optB88-vdW predicts that LaYPdGa [Amm2] has an atomic volume of 25 A^3/atom.
DFT (PBEsol) gives Mo6GaGe [No. 200] an atomic volume of 15 A^3/atom.
r2SCAN+D3(BJ)-ATM gives In3BAsSb3 [No. 6] an atomic volume of 29 A^3/atom.
SevenNet-0 (machine-learned potential) gives ordered GaP0.5As0.5 [No. 156] ((0001) biaxial strain, ε = +0.5%) an atomic volume of 22 A^3/atom.